Relaxed structures from a DFT study of these cases:
- atomic H on the W(100) surface; 1.2 H atoms/nm²
- subsurface interstitial H under the W(100) surface; 1.2 H atoms/nm²
- inward diffusion of H at the W(100) surface; 1.2 H atoms/nm²
- outward diffusion of H at the W(100) surface; 1.2 H atoms/nm²
- the transition state for diffusion of H into the W(100) surface; 1.2 H atoms/nm²

They can include metastable forms, forms that only their symmetry keeps from distorting, and reference structures, such as a clean host or a free molecule. Many lattices were held, and may come from another functional. Learned potentials proposed many of the starting structures, and made any amorphous part.

A slab (1 H and 56 W atoms), relaxed in rev-vdW-DF2 with the first 16 atoms held:
57
Lattice="8.9724 0 0 0 8.9724 0 0 0 23" pbc="T T F"
W 2.243 0 5.5
W 6.729 0 5.5
W 0 2.243 5.5
W 4.486 2.243 5.5
W 2.243 4.486 5.5
W 6.729 4.486 5.5
W 0 6.729 5.5
W 4.486 6.729 5.5
W 0 0 7.086
W 4.486 0 7.086
W 2.243 2.243 7.086
W 6.729 2.243 7.086
W 0 4.486 7.086
W 4.486 4.486 7.086
W 2.243 6.729 7.086
W 6.729 6.729 7.086
W 2.244 0.001 8.661
W 6.732 -0.001 8.661
W 4.485 2.242 8.661
W 8.97 2.244 8.661
W 2.245 4.486 8.66
W 6.731 4.486 8.662
W 4.484 6.729 8.66
W 8.97 6.729 8.661
W 4.487 0 10.248
W 2.242 2.243 10.248
W 0.001 4.486 10.25
W 4.487 4.485 10.249
W 2.242 6.73 10.249
W 6.728 6.729 10.25
W 0.001 0.001 10.251
W 6.728 2.242 10.251
W 2.258 0.001 11.823
W 6.743 0 11.821
W 4.472 2.242 11.823
W 8.959 2.243 11.821
W 2.258 4.49 11.815
W 6.744 4.484 11.822
W 4.471 6.726 11.815
W 8.957 6.731 11.822
W 6.677 2.244 13.425
W 2.212 2.253 13.412
W 0.04 4.482 13.423
W 4.522 4.487 13.421
W 2.208 6.728 13.42
W 6.69 6.733 13.422
W 0.052 8.971 13.424
W 4.517 8.962 13.411
W 6.994 0.004 14.889
W 2.509 0.087 14.945
W 4.22 2.155 14.945
W 8.708 2.239 14.89
W 2.498 4.517 14.893
W 6.973 4.506 14.894
W 4.231 6.698 14.893
W 8.728 6.71 14.893
H 3.365 1.12 16.318

A slab (1 H and 56 W atoms), relaxed in rev-vdW-DF2 with the first 16 atoms held:
57
Lattice="8.9724 0 0 0 8.9724 0 0 0 23" pbc="T T F"
W 2.243 0 5.5
W 6.729 0 5.5
W 0 2.243 5.5
W 4.486 2.243 5.5
W 2.243 4.486 5.5
W 6.729 4.486 5.5
W 0 6.729 5.5
W 4.486 6.729 5.5
W 0 0 7.086
W 4.486 0 7.086
W 2.243 2.243 7.086
W 6.729 2.243 7.086
W 0 4.486 7.086
W 4.486 4.486 7.086
W 2.243 6.729 7.086
W 6.729 6.729 7.086
W 2.245 0.001 8.66
W 6.731 0 8.661
W 4.485 2.243 8.66
W 8.969 2.243 8.659
W 2.245 4.487 8.656
W 6.73 4.486 8.662
W 4.485 6.729 8.66
W 8.971 6.73 8.659
W 0.002 0 10.247
W 2.242 2.242 10.246
W 0 4.487 10.246
W 2.243 6.731 10.246
W 4.491 -0.001 10.252
W 6.726 2.243 10.257
W 4.491 4.486 10.254
W 6.728 6.73 10.252
W 4.47 2.24 11.826
W 8.954 2.238 11.818
W 2.253 4.489 11.801
W 6.753 4.496 11.809
W 4.475 6.729 11.826
W 8.961 6.738 11.822
W 2.257 8.971 11.82
W 6.746 8.966 11.823
W 0.04 0.008 13.423
W 2.194 2.241 13.412
W 0.068 4.486 13.405
W 4.458 4.504 13.434
W 2.204 6.729 13.417
W 6.702 6.736 13.444
W 4.523 8.967 13.423
W 6.71 2.197 13.454
H 6.199 3.968 13.666
W 2.486 0.004 14.899
W 4.19 2.202 14.913
W 8.757 2.248 14.919
W 2.445 4.474 14.903
W 4.223 6.744 14.907
W 8.767 6.752 14.916
W 7 8.96 14.917
W 7.17 4.572 15.045

A slab (1 H and 56 W atoms), relaxed in rev-vdW-DF2 with the first 16 atoms held:
57
Lattice="8.9724 0 0 0 8.9724 0 0 0 23" pbc="T T F"
W 2.243 0 5.5
W 6.729 0 5.5
W 0 2.243 5.5
W 4.486 2.243 5.5
W 2.243 4.486 5.5
W 6.729 4.486 5.5
W 0 6.729 5.5
W 4.486 6.729 5.5
W 0 0 7.086
W 4.486 0 7.086
W 2.243 2.243 7.086
W 6.729 2.243 7.086
W 0 4.486 7.086
W 4.486 4.486 7.086
W 2.243 6.729 7.086
W 6.729 6.729 7.086
W 2.245 0 8.659
W 6.734 -0.001 8.658
W -0.001 2.241 8.659
W 4.486 2.244 8.66
W 2.243 4.488 8.659
W 6.729 4.485 8.66
W 4.481 6.73 8.658
W 8.97 6.729 8.659
W 4.498 0.003 10.245
W 8.97 0.004 10.25
W 2.243 2.251 10.247
W -0.001 4.478 10.247
W 2.245 6.725 10.249
W 6.717 6.726 10.245
W 6.729 2.244 10.253
W 4.486 4.486 10.253
W 2.305 0.043 11.808
W 6.748 0.001 11.824
W 4.478 2.249 11.825
W 8.959 2.243 11.83
W 2.256 4.486 11.83
W 6.737 4.481 11.825
W 4.468 6.728 11.824
W 8.91 6.686 11.808
H 1.121 7.851 12.548
W 2.208 2.248 13.432
W 6.688 2.245 13.433
W 0.035 4.481 13.431
W 4.527 4.484 13.433
W 6.679 6.733 13.43
W 4.537 8.969 13.43
W 0.005 0.038 13.489
W 2.238 6.692 13.487
W 2.528 0.027 14.927
W 6.94 0.006 14.924
W 4.244 2.234 14.909
W 8.711 2.269 14.926
W 2.504 4.461 14.926
W 6.971 4.497 14.909
W 4.275 6.722 14.924
W 8.687 6.699 14.928

A slab (1 H and 56 W atoms), relaxed in rev-vdW-DF2 with the first 16 atoms held:
57
Lattice="8.9724 0 0 0 8.9724 0 0 0 23" pbc="T T F"
W 2.243 0 5.5
W 6.729 0 5.5
W 0 2.243 5.5
W 4.486 2.243 5.5
W 2.243 4.486 5.5
W 6.729 4.486 5.5
W 0 6.729 5.5
W 4.486 6.729 5.5
W 0 0 7.086
W 4.486 0 7.086
W 2.243 2.243 7.086
W 6.729 2.243 7.086
W 0 4.486 7.086
W 4.486 4.486 7.086
W 2.243 6.729 7.086
W 6.729 6.729 7.086
W 6.732 0.002 8.661
W 4.484 2.245 8.661
W 8.969 2.241 8.661
W 2.245 4.486 8.658
W 6.729 4.487 8.659
W 0 6.729 8.659
W 4.484 6.729 8.658
W 2.245 8.97 8.661
W 4.49 0.009 10.245
W 2.239 2.234 10.245
W 8.968 4.485 10.248
W 6.734 6.731 10.247
W 0.001 -0.001 10.252
W 6.728 2.244 10.252
W 4.492 4.482 10.251
W 2.237 6.734 10.251
W 6.746 0.003 11.825
W 4.471 2.245 11.83
W 8.956 2.24 11.825
W 2.22 4.448 11.802
W 6.748 4.486 11.826
W 8.954 6.729 11.827
W 4.509 6.767 11.802
W 2.258 8.971 11.83
H 3.365 5.608 12.646
W 0.033 0.005 13.429
W 4.523 0.001 13.428
W 2.206 2.242 13.428
W 6.696 2.238 13.429
W 0.04 4.486 13.438
W 6.689 6.729 13.438
W 4.575 4.45 13.492
W 2.154 6.765 13.492
W 2.502 0.023 14.929
W 6.974 0.01 14.904
W 4.228 2.22 14.928
W 8.727 2.234 14.904
W 2.49 4.447 14.926
W 6.984 4.475 14.912
W 8.717 6.74 14.912
W 4.239 6.769 14.926

A slab (1 H and 56 W atoms), relaxed in rev-vdW-DF2 with the first 16 atoms held:
57
Lattice="8.9724 0 0 0 8.9724 0 0 0 23" pbc="T T F"
W 2.243 0 5.5
W 6.729 0 5.5
W 0 2.243 5.5
W 4.486 2.243 5.5
W 2.243 4.486 5.5
W 6.729 4.486 5.5
W 0 6.729 5.5
W 4.486 6.729 5.5
W 0 0 7.086
W 4.486 0 7.086
W 2.243 2.243 7.086
W 6.729 2.243 7.086
W 0 4.486 7.086
W 4.486 4.486 7.086
W 2.243 6.729 7.086
W 6.729 6.729 7.086
W 6.73 -0.001 8.662
W 4.489 2.243 8.657
W 8.965 2.244 8.663
W 2.243 4.491 8.664
W 6.73 4.487 8.661
W 4.485 6.73 8.663
W 8.971 6.731 8.662
W 2.244 8.968 8.657
W 2.259 2.226 10.207
W 6.714 2.245 10.25
W 8.967 4.494 10.249
W 4.487 0 10.255
W 4.49 4.489 10.253
W 2.24 6.74 10.25
W 6.727 6.73 10.253
W 8.971 8.971 10.253
W 6.737 0.001 11.827
W 4.472 2.243 11.834
W 8.89 2.223 11.835
H 1.654 2.819 11.84
W 2.281 4.549 11.838
W 6.742 4.491 11.828
W 4.472 6.735 11.828
W 8.955 6.733 11.832
W 2.256 8.969 11.837
W 4.529 0.002 13.44
W 6.676 2.245 13.446
W 0.036 4.493 13.448
W 4.532 4.485 13.441
W 2.207 6.742 13.439
W 6.692 6.732 13.426
W 0.038 8.969 13.439
W 2.217 2.221 13.518
W 4.269 2.238 14.928
W 8.718 2.242 14.907
W 2.501 4.521 14.918
W 6.97 4.5 14.905
W 4.248 6.717 14.91
W 8.724 6.734 14.911
W 2.507 8.951 14.931
W 6.973 8.968 14.905

A slab (1 H and 56 W atoms), relaxed in rev-vdW-DF2 with the first 16 atoms held:
57
Lattice="8.9724 0 0 0 8.9724 0 0 0 23" pbc="T T F"
W 2.243 0 5.5
W 6.729 0 5.5
W 0 2.243 5.5
W 4.486 2.243 5.5
W 2.243 4.486 5.5
W 6.729 4.486 5.5
W 0 6.729 5.5
W 4.486 6.729 5.5
W 0 0 7.086
W 4.486 0 7.086
W 2.243 2.243 7.086
W 6.729 2.243 7.086
W 0 4.486 7.086
W 4.486 4.486 7.086
W 2.243 6.729 7.086
W 6.729 6.729 7.086
W 0.005 2.244 8.657
W 4.478 2.25 8.656
W 2.244 4.487 8.665
W 6.732 4.494 8.657
W -0.001 6.729 8.665
W 4.484 6.722 8.657
W 2.238 8.971 8.657
W 6.737 8.966 8.656
W 6.761 2.277 10.229
W 4.455 8.939 10.229
W 0.007 -0.001 10.254
W 2.236 2.244 10.254
W 0.003 4.487 10.256
W 4.487 4.491 10.255
W 2.24 6.728 10.255
W 6.728 6.725 10.255
H 5.608 1.122 11.103
W 2.259 0.001 11.836
W 8.956 2.242 11.836
W 2.254 4.491 11.834
W 6.742 4.487 11.836
W 4.473 6.729 11.836
W 8.962 6.725 11.834
W 4.419 2.292 11.869
W 6.796 8.923 11.869
W 2.187 2.249 13.448
W 6.693 2.245 13.445
W 0.039 4.488 13.434
W 4.524 4.5 13.448
W 2.204 6.727 13.434
W 6.692 6.715 13.448
W 0.056 8.966 13.448
W 4.523 8.97 13.445
W 2.499 0 14.916
W 8.716 2.243 14.916
W 4.227 2.254 14.913
W 2.489 4.493 14.916
W 6.984 4.474 14.917
W 4.232 6.742 14.917
W 8.727 6.722 14.916
W 6.989 8.962 14.913

A slab (1 H and 56 W atoms), relaxed in rev-vdW-DF2 with the first 16 atoms held:
57
Lattice="8.9724 0 0 0 8.9724 0 0 0 23" pbc="T T F"
W 2.243 0 5.5
W 6.729 0 5.5
W 0 2.243 5.5
W 4.486 2.243 5.5
W 2.243 4.486 5.5
W 6.729 4.486 5.5
W 0 6.729 5.5
W 4.486 6.729 5.5
W 0 0 7.086
W 4.486 0 7.086
W 2.243 2.243 7.086
W 6.729 2.243 7.086
W 0 4.486 7.086
W 4.486 4.486 7.086
W 2.243 6.729 7.086
W 6.729 6.729 7.086
W 2.243 0.001 8.662
W 6.731 0.001 8.664
W 4.485 2.238 8.657
W 8.97 2.243 8.663
W 2.241 4.488 8.662
W 6.735 4.486 8.657
W 4.484 6.734 8.663
W 8.969 6.73 8.662
W 4.486 0.011 10.25
W 4.504 4.47 10.207
W 0.001 0.001 10.253
W 2.24 2.242 10.254
W 6.728 2.243 10.255
W 8.967 4.488 10.251
W 2.235 6.736 10.251
W 6.727 6.732 10.253
W 2.253 0.005 11.829
W 6.742 0.005 11.83
W 4.471 2.241 11.837
W 8.952 2.244 11.828
W 2.198 4.469 11.832
W 6.752 4.487 11.833
W 8.951 6.733 11.828
W 4.486 6.789 11.835
H 3.97 5.018 11.882
W 0.036 0.002 13.424
W 4.523 0.011 13.435
W 2.2 2.246 13.444
W 6.693 2.24 13.439
W 0.027 4.487 13.446
W 2.189 6.732 13.444
W 6.692 6.733 13.443
W 4.567 4.462 13.538
W 6.977 0.004 14.909
W 4.228 2.206 14.931
W 8.729 2.231 14.906
W 2.468 4.49 14.909
W 6.97 4.484 14.921
W 8.732 6.744 14.906
W 4.23 6.765 14.914
W 2.483 8.964 14.909

A slab (1 H and 56 W atoms), relaxed in rev-vdW-DF2 with the first 16 atoms held:
57
Lattice="8.9724 0 0 0 8.9724 0 0 0 23" pbc="T T F"
W 2.243 0 5.5
W 6.729 0 5.5
W 0 2.243 5.5
W 4.486 2.243 5.5
W 2.243 4.486 5.5
W 6.729 4.486 5.5
W 0 6.729 5.5
W 4.486 6.729 5.5
W 0 0 7.086
W 4.486 0 7.086
W 2.243 2.243 7.086
W 6.729 2.243 7.086
W 0 4.486 7.086
W 4.486 4.486 7.086
W 2.243 6.729 7.086
W 6.729 6.729 7.086
W 2.245 -0.001 8.665
W 0.004 2.237 8.655
W 4.476 2.242 8.656
W 2.253 4.487 8.656
W 6.725 4.492 8.655
W 0 6.737 8.657
W 4.484 6.73 8.665
W 6.729 8.964 8.657
W 6.688 2.205 10.23
W 0.042 4.524 10.23
W 2.243 2.242 10.254
W 4.486 4.487 10.254
W 2.244 6.732 10.256
W 6.727 6.733 10.255
W 0.002 8.969 10.255
W 4.485 8.969 10.256
H 7.851 3.365 11.044
W 4.467 2.244 11.835
W 2.262 4.485 11.835
W 4.469 6.731 11.835
W 8.957 6.731 11.836
W 2.26 8.971 11.835
W 6.745 8.971 11.836
W 0.03 2.194 11.869
W 6.699 4.535 11.869
W 2.217 2.24 13.449
W 6.681 2.241 13.443
W 0.049 4.489 13.443
W 4.512 4.489 13.449
W 2.205 6.73 13.433
W 4.524 8.971 13.433
W 6.684 6.742 13.452
W 0.045 8.96 13.451
W 2.5 -0.001 14.915
W 6.975 0.015 14.914
W 4.253 2.24 14.914
W 8.714 2.239 14.915
W 2.476 4.488 14.914
W 6.987 4.489 14.915
W 4.229 6.73 14.915
W 8.727 6.714 14.914

A slab (1 H and 56 W atoms), relaxed in rev-vdW-DF2 with the first 16 atoms held:
57
Lattice="8.9724 0 0 0 8.9724 0 0 0 23" pbc="T T F"
W 2.243 0 5.5
W 6.729 0 5.5
W 0 2.243 5.5
W 4.486 2.243 5.5
W 2.243 4.486 5.5
W 6.729 4.486 5.5
W 0 6.729 5.5
W 4.486 6.729 5.5
W 0 0 7.086
W 4.486 0 7.086
W 2.243 2.243 7.086
W 6.729 2.243 7.086
W 0 4.486 7.086
W 4.486 4.486 7.086
W 2.243 6.729 7.086
W 6.729 6.729 7.086
W 2.243 -0.001 8.663
W 6.732 0 8.658
W 0 2.244 8.663
W 4.483 2.243 8.658
W 2.244 4.486 8.666
W 6.733 4.486 8.656
W 4.483 6.729 8.657
W 8.971 6.729 8.666
W 4.485 -0.001 10.242
W 6.73 2.244 10.242
W 4.487 4.484 10.246
W 6.729 6.731 10.246
W 0.003 0 10.252
W 2.24 2.243 10.252
W 0.006 4.488 10.259
W 2.238 6.727 10.259
W 6.742 0.007 11.814
W 4.473 2.236 11.814
W 8.961 2.249 11.827
W 2.259 4.485 11.841
W 6.749 4.486 11.802
W 4.466 6.729 11.802
W 8.956 6.73 11.84
W 2.255 8.966 11.827
W 0.033 0.005 13.43
W 2.21 2.237 13.43
W 6.696 2.254 13.405
W 4.553 4.48 13.401
W 6.663 6.736 13.401
W 4.519 8.962 13.405
W 0.027 4.482 13.452
W 2.216 6.734 13.453
H 1.121 5.608 14.753
W 2.511 0.016 14.905
W 6.943 0.031 14.897
W 4.273 2.212 14.897
W 8.704 2.227 14.905
W 2.616 4.398 14.945
W 6.936 4.49 14.886
W 4.28 6.726 14.886
W 8.6 6.818 14.945

A slab (1 H and 56 W atoms), relaxed in rev-vdW-DF2 with the first 16 atoms held:
57
Lattice="8.9724 0 0 0 8.9724 0 0 0 23" pbc="T T F"
W 2.243 0 5.5
W 6.729 0 5.5
W 0 2.243 5.5
W 4.486 2.243 5.5
W 2.243 4.486 5.5
W 6.729 4.486 5.5
W 0 6.729 5.5
W 4.486 6.729 5.5
W 0 0 7.086
W 4.486 0 7.086
W 2.243 2.243 7.086
W 6.729 2.243 7.086
W 0 4.486 7.086
W 4.486 4.486 7.086
W 2.243 6.729 7.086
W 6.729 6.729 7.086
W 2.243 0.001 8.66
W 6.729 0.001 8.661
W 0.001 2.241 8.66
W 4.487 2.241 8.656
W 2.243 4.489 8.659
W 6.73 4.488 8.659
W 0 6.727 8.661
W 4.486 6.728 8.662
W 2.242 2.243 10.247
W 6.731 2.242 10.246
W 0.001 4.484 10.247
W 4.487 4.486 10.245
W 2.243 6.732 10.257
W 6.73 6.73 10.251
W 0 8.968 10.253
W 4.486 8.967 10.254
W 2.24 0.015 11.827
W 6.73 0.011 11.827
W 4.489 2.232 11.8
W 8.971 2.228 11.82
W 2.238 4.503 11.817
W 6.738 4.497 11.822
W 4.496 6.706 11.811
W 8.966 6.712 11.824
W 4.505 0.027 13.434
W 2.242 2.29 13.412
W 6.728 2.281 13.417
W 0.009 4.445 13.422
W 4.486 4.418 13.404
W 6.736 6.755 13.444
W 8.966 8.933 13.424
W 2.196 6.746 13.455
H 3.962 7.265 13.677
W 2.201 0.295 14.914
W 6.743 0.263 14.908
W 0.005 1.999 14.898
W 4.475 2.041 14.903
W 2.248 4.697 14.918
W 6.751 4.687 14.916
W 8.961 6.455 14.918
W 4.577 6.285 15.045

A slab (1 H and 56 W atoms), relaxed in rev-vdW-DF2 with the first 16 atoms held:
57
Lattice="8.9724 0 0 0 8.9724 0 0 0 23" pbc="T T F"
W 2.243 0 5.5
W 6.729 0 5.5
W 0 2.243 5.5
W 4.486 2.243 5.5
W 2.243 4.486 5.5
W 6.729 4.486 5.5
W 0 6.729 5.5
W 4.486 6.729 5.5
W 0 0 7.086
W 4.486 0 7.086
W 2.243 2.243 7.086
W 6.729 2.243 7.086
W 0 4.486 7.086
W 4.486 4.486 7.086
W 2.243 6.729 7.086
W 6.729 6.729 7.086
W 2.243 0.001 8.666
W 6.729 0 8.663
W 0 2.24 8.658
W 4.486 2.24 8.656
W 2.243 4.49 8.657
W 6.729 4.489 8.658
W 0.001 6.729 8.663
W 4.486 6.729 8.666
W 2.241 2.244 10.245
W 6.729 2.242 10.242
W 0 4.487 10.242
W 4.488 4.486 10.246
W 2.245 6.734 10.26
W 6.729 6.733 10.253
W 0 8.968 10.253
W 4.484 8.967 10.26
W 2.242 0.016 11.841
W 6.724 0.011 11.826
W 4.486 2.224 11.801
W 8.966 2.23 11.814
W 2.242 4.506 11.803
W 6.736 4.5 11.814
W 0.005 6.717 11.827
W 4.487 6.713 11.843
W 2.238 2.307 13.401
W 6.718 2.276 13.405
W 4.491 4.42 13.4
W 0.01 4.453 13.406
W 6.733 6.763 13.433
W 8.966 8.939 13.43
W 2.237 6.756 13.451
W 4.492 8.946 13.453
H 3.373 7.861 14.728
W 6.744 0.267 14.904
W 2.152 0.374 14.949
W 4.481 2.035 14.886
W 8.946 2.031 14.896
W 2.247 4.697 14.888
W 6.755 4.697 14.895
W 4.569 6.351 14.949
W 8.96 6.461 14.904

A slab (1 H and 56 W atoms), relaxed in rev-vdW-DF2 with the first 16 atoms held:
57
Lattice="8.9724 0 0 0 8.9724 0 0 0 23" pbc="T T F"
W 2.243 0 5.5
W 6.729 0 5.5
W 0 2.243 5.5
W 4.486 2.243 5.5
W 2.243 4.486 5.5
W 6.729 4.486 5.5
W 0 6.729 5.5
W 4.486 6.729 5.5
W 0 0 7.086
W 4.486 0 7.086
W 2.243 2.243 7.086
W 6.729 2.243 7.086
W 0 4.486 7.086
W 4.486 4.486 7.086
W 2.243 6.729 7.086
W 6.729 6.729 7.086
W 2.245 0 8.661
W 6.733 0.002 8.659
W 4.484 2.242 8.658
W 8.97 2.243 8.661
W 2.244 4.485 8.658
W 6.732 4.486 8.656
W 0.001 6.728 8.661
W 4.484 6.731 8.659
W 4.488 0 10.249
W 4.483 4.486 10.244
W 2.242 6.729 10.249
W 6.729 6.736 10.241
W 0.003 0.002 10.252
W 2.241 2.242 10.253
W 6.728 2.241 10.257
W 0.006 4.485 10.257
W 4.472 2.237 11.822
W 8.96 2.24 11.829
W 2.267 4.485 11.82
W 6.726 4.506 11.768
W 4.473 6.728 11.822
W 8.963 6.725 11.829
W 2.258 8.97 11.822
W 6.744 8.968 11.819
W 0.047 0.002 13.425
W 2.209 2.237 13.434
H 7.306 3.912 13.423
W 4.527 4.475 13.429
W 2.218 6.732 13.424
W 6.7 6.742 13.416
W 4.522 8.956 13.425
W 6.663 2.171 13.466
W 0.108 4.496 13.466
W 4.247 2.225 14.898
W 8.746 2.197 14.917
W 2.503 4.498 14.904
W 4.253 6.706 14.902
W 8.732 6.713 14.924
W 2.494 8.963 14.9
W 7.002 8.95 14.92
W 6.976 4.633 14.999
